First-principles data

When the aqueous cleavage of the Si-C bond of Si(OH)2-CH2 in the ring Si(OH)2CH2(SiH2CH2)2 (a cluster model of SiC or SiCO) by HF2⁻ (3 further explicit waters, etchant at 1 mol/L, associative path) is calculated with ωB97M-V/SMD//B3LYP-D4 (remark: this method missed its lab check), the overall free-energy barrier ΔG‡ (25 °C, largest climb from the reactants or any earlier minimum) is 153.0 kJ/mol, the common logarithm of the transition-state theory (TST) rate per bond per second in 1 molar etchant at 25 °C is -14.0 and the log_10 of the per-bond second-order Eyring rate constant (M⁻¹ s⁻¹) at 25 °C in the dilute limit is -14.0.